First-principles data

DFT (r2SCAN) gives the (10-1) surface of Sc4SiTe3 in P2/c a surface energy of 0.5 J/m2.